Formula & Symmetry & Case & Functional & Remark & Work function [eV] \\
\hline
hafnium niobium nitride Hf$_{3}$NbN$_{4}$ & R$\bar{3}$m & (11$\bar{2}$0) slab, 6.3-Å-thick slab & DFT (r2SCAN) & - & 3.3 \\
Mg5YAg6 & P2/m & (001) surface, 7.1 Å film & hybrid DFT (HSE06) & - & 3.8 \\
intermetallic Fe$_{3}$Co$_{3}$Pt$_{2}$Ni$_{2}$(110) & P4mm & 3.9-Å-thick slab & hybrid DFT (HSE06) & doubtful & 4.8 \\
Ag3O4 & P21/c & (010) surface, 4.6 Å film & vdW-DF-C09 & - & 6.6 \\
intermetallic Pd$_{2}$AuBi$_{4}$(10$\bar{1}$1) & R$\bar{3}$m & 11.8-Å-thick slab & r²SCAN+SOC & - & 4.2 \\
intermetallic In$_{8}$GaSn$_{6}$(10$\bar{1}$1) & R$\bar{3}$ & 13.6-Å-thick slab & DFT (LDA) & - & 4.1 \\
niobium cobalt boride NbCoB$_{2}$ & Pnma & (010) slab, 4.7-Å-thick slab & DFT (PBEsol) & - & 4.6 \\
intermetallic Ba$_{3}$Au(110) & Cmcm & 8.4-Å-thick slab & DFT (PBEsol) & - & 2.4 \\
Ni2Zn2Ge & - & (10-10) film, about 14 Å thick (on the ordered crystal's own axes), with Pd for the outermost Ni & hybrid DFT (HSE06) & - & 4.3 \\
intermetallic ScZr$_{8}$ & - & (10$\bar{1}$0)-oriented slab, ~7 Å thick ({11-20} of the parent hexagonal lattice), outermost Zr replaced by Hf & DFT (PBEsol) & - & 4.2 \\
intermetallic Ti$_{3}$Ir$_{2}$Pt(110) & P4/mmm & 8.1-Å-thick slab & DFT (PBEsol) & - & 4.4 \\
intermetallic RhNiCu$_{2}$(11$\bar{2}$0) & R$\bar{3}$m & 5.1-Å-thick slab & DFT (PBEsol) & - & 4.7 \\